Calculated properties

Mo substituting for Al at the Σ3 (112)[11̄0] symmetric tilt grain boundary in CsCl-type NiAl, 2.49 solute atoms per nm²
functional: LAK + Landauer transport
remark: the same calculation in r2SCAN missed its lab check on pure metals' clean boundaries; may not be converged
excess specific resistance relative to the clean boundary: 0.508 fΩ m²
area-normalized resistance: 0.814 fΩ m²
electron reflection coefficient R (mean): 46.0 %
specific Landauer conductance (per unit area): 0.5648 ×10¹⁵ S/m²

Mg at the Σ3 (111)[11̄0] STGB of Mo (bcc), substituting for Mo, 2.91 solute atoms per nm²
functional: PBEsol + Landauer transport
remark: the same calculation in r2SCAN missed its lab check on pure metals' clean boundaries; the functionals differ widely on the added resistance; may not be converged
excess specific resistance relative to the clean boundary: 0.097 fΩ m²
area-normalized resistance: 0.869 fΩ m²
electron reflection coefficient R (mean): 52.1 %
specific Landauer conductance (per unit area): 0.5993 ×10¹⁵ S/m²

Ag solute at the Σ13(510)[001] symmetric tilt grain boundary of fcc Cu, substituting for Cu, 3.07 solute atoms per nm²
functional: LAK + Landauer transport
remark: the same calculation in r2SCAN missed its lab check on pure metals' clean boundaries; may not be converged
excess specific resistance relative to the clean boundary: 0.026 fΩ m²
area-normalized resistance: 0.141 fΩ m²
electron reflection coefficient R (mean): 13.7 %
specific Landauer conductance (per unit area): 0.9718 ×10¹⁵ S/m²

Al substituting for Sc at the Σ3 (112)[1-10] symmetric tilt grain boundary in L12 Al3Sc, 1.22 solute atoms per nm²
functional: PBEsol + Landauer transport
remark: the same calculation in r2SCAN missed its lab check on pure metals' clean boundaries; may not be converged
excess specific resistance relative to the clean boundary: 0.050 fΩ m²
area-normalized resistance: 1.78 fΩ m²
electron reflection coefficient R (mean): 50.2 %
specific Landauer conductance (per unit area): 0.2812 ×10¹⁵ S/m²

Ta-containing (213̄1) twin boundary (TB) in HCP Ru, substituting for Ru, 1.07 solute atoms per nm²
functional: PBEsol + Landauer transport
remark: the same calculation in r2SCAN missed its lab check on pure metals' clean boundaries; may not be converged
excess specific resistance relative to the clean boundary: 0.031 fΩ m²
area-normalized resistance: 0.798 fΩ m²
electron reflection coefficient R (mean): 54.6 %
specific Landauer conductance (per unit area): 0.6850 ×10¹⁵ S/m²

Mg substituting for Mo at the (112)[1-10] symmetric tilt grain boundary in C11b MoSi2, 4.89 solute atoms per nm²
functional: PBEsol + Landauer transport
remark: the same calculation in r2SCAN missed its lab check on pure metals' clean boundaries; may not be converged; sensitive to the cell, as the crystal has few channels
excess specific resistance relative to the clean boundary: -4.5 fΩ m²
area-normalized resistance: 9.20 fΩ m²
electron reflection coefficient R (mean): 57.1 %
specific Landauer conductance (per unit area): 0.06205 ×10¹⁵ S/m²

silicon at a Σ5 coincidence-site-lattice symmetric tilt boundary in fcc Ir, (310) plane and [001] tilt axis, interstitial, 1.07 solute atoms per nm²
functional: PBEsol with spin–orbit coupling + Landauer transport
remark: the same calculation in r2SCAN missed its lab check on pure metals' clean boundaries; may not be converged
excess specific resistance relative to the clean boundary: -0.049 fΩ m²
area-normalized resistance: 0.777 fΩ m²
electron reflection coefficient R (mean): 60.3 %
specific Landauer conductance (per unit area): 0.7755 ×10¹⁵ S/m²

N at the Σ7(321)[1̄11] symmetric tilt GB in fcc Rh, interstitial, 3.7 solute atoms per nm²
functional: LAK + Landauer transport
remark: the same calculation in r2SCAN missed its lab check on pure metals' clean boundaries; may not be converged
excess specific resistance relative to the clean boundary: 0.012 fΩ m²
area-normalized resistance: 0.507 fΩ m²
electron reflection coefficient R (mean): 54.1 %
specific Landauer conductance (per unit area): 1.067 ×10¹⁵ S/m²

Co substituting for Si at the Σ3 (112)[1-10] symmetric tilt grain boundary in fluorite CoSi2, 2.89 solute atoms per nm²
functional: LDA + Landauer transport
remark: the same calculation in r2SCAN missed its lab check on pure metals' clean boundaries; what a magnetic solute adds depends strongly on the functional; the functionals differ on the solute's moment; may not be converged; its magnetic state is unsure
excess specific resistance relative to the clean boundary: 0.45 fΩ m²
area-normalized resistance: 2.04 fΩ m²
electron reflection coefficient R (mean): 62.6 %
specific Landauer conductance (per unit area): 0.3071 ×10¹⁵ S/m²

Ni at the Σ3 (111)[11̄0] STGB of W (bcc), interstitial, 1.44 solute atoms per nm²
functional: LAK + Landauer transport
remark: the same calculation in r2SCAN missed its lab check on pure metals' clean boundaries; may not be converged
excess specific resistance relative to the clean boundary: -0.24 fΩ m²
area-normalized resistance: 1.44 fΩ m²
electron reflection coefficient R (mean): 51.5 %
specific Landauer conductance (per unit area): 0.3575 ×10¹⁵ S/m²

RuAl (CsCl prototype) with Al replaced by S at the Σ5 [001](310) STGB, 1.18 solute atoms per nm²
functional: r²SCAN + Landauer transport
remark: this method missed its lab check on pure metals' clean boundaries; may not be converged
excess specific resistance relative to the clean boundary: 0 fΩ m²
area-normalized resistance: 2.39 fΩ m²
electron reflection coefficient R (mean): 75.8 %
specific Landauer conductance (per unit area): 0.3165 ×10¹⁵ S/m²